Simulation summary

| crystal | symmetry | system | method | remark | IP [eV] | expt. |
|---|---|---|---|---|---|---|
| InAl3PAs3 | #160 | (11-20) facet, 8.1 Å film | LDA | - | 5.5 | - |
| LiC2HO2 | #2 | (010) facet, 9.4 Å film | HSE06@PBE | - | 7.3 | - |
| Al2PSb | #122 | (110) facet, 4.1 Å film | HSE06 | - | 6.0 | - |
| K5H4F | #71 | (100) facet, 3.9 Å film | LDA | - | 3.7 | - |
| RbCaCl3 | #140 | (100) facet, 3.7 Å film | PBEsol | - | 6.7 | - |
| Na2LiCoH6 | #225 | (110) facet, 7.4 Å film | HSE06 | - | 6.2 | - |
| BaZnO2 | #33 | (100) facet, 12.6 Å film | optB88-vdW | - | 3.0 | - |
| Mg2ZnSSe2 | #36 | (100) facet, 18.5 Å film | HSE06 | - | 6.7 | - |
| W2Mo3S4Se6 | #8 | sheet, 1 layer | r²SCAN+D3(BJ)-ATM | - | 5.7 | - |
| CaRuO3 | #167 | (11-20) facet, 5.5 Å film | HSE06 | doubtful: the run may have ended in a false, metastable or unconverged electronic or spin state | 5.4 | - |
| MgSe2 | #12 | (100) facet, 9.2 Å film | r²SCAN | - | 5.5 | - |
| HgAlSCl | #156 | (11-20) facet, 3.6 Å film | r²SCAN+D3(BJ)-ATM | - | 5.3 | - |
| BaMnP2Se8 | #147 | (10-10) facet, 15.8 Å film | r²SCAN+rVV10 | - | 5.9 | - |
| AgP2BiSe6 | #148 | sheet, 1 layer | rev-vdW-DF2 | doubtful | 5.9 | - |
| SrTlO2Br | #11 | (010) facet, 8.7 Å film | HSE06 | - | 6.4 | - |
| Cd3ZnS3Se | #8 | (010) facet, 10.2 Å film | optB88-vdW | - | 6.1 | - |
| KHgS | #12 | (001) facet, 7.1 Å film | PBE0@PBE | - | 3.9 | - |
| Ga4AlN2As3 | #160 | (11-20) facet, 7.3 Å film | PBEsol | - | 5.1 | - |
| Hf2CN4 | #164 | (11-20) facet, 3.5 Å film | mTASK | - | 4.5 | - |
| AcZnAsO | #129 | (101) facet, 3.8 Å film | BEEF-vdW | - | 3.9 | - |
| PbTe2 | #205 | (001) facet, 7.6 Å film | HSEsol | - | 4.8 | - |
| TaGaOCl4 | #5 | sheet, 2 layers | LDA | - | 7.1 | - |
| Mg4CdTe5 | #160 | (11-20) facet, 9.1 Å film | r²SCAN | - | 6.0 | - |
| LaCO | #12 | (010) facet, 5.9 Å film | PBEsol | - | 4.3 | - |
| K5AuI4 | #139 | (110) facet, 13.9 Å film | HSE06 | - | 5.5 | - |
| CsRbCaCl4 | I4mm | (100) surface, 5.3 Å film | vdW-DF-C09 | - | 6.2 | - |
| AlSb | #136 | (100) facet, 11.2 Å film | PBEsol+D3(BJ) | - | 4.9 | AlSb (F-43m): ionisation energy = 5.2 eV |
| Rb2MgHF3 | #71 | (100) facet, 8.1 Å film | MS0 | - | 4.7 | - |
| Ca2SnSe4 | #55 | (010) facet, 11.7 Å film | HSEsol | - | 5.7 | - |
| WSSe | #58 | sheet, 3 layers | LDA | - | 5.2 | - |
| Eu2CN2Cl2 | C2/m | (010) surface, 10.3 Å film | HSE12 | - | 4.3 | - |
| Pt3NiO8 | #166 | sheet, 2 layers | HSE06 | - | 8.5 | - |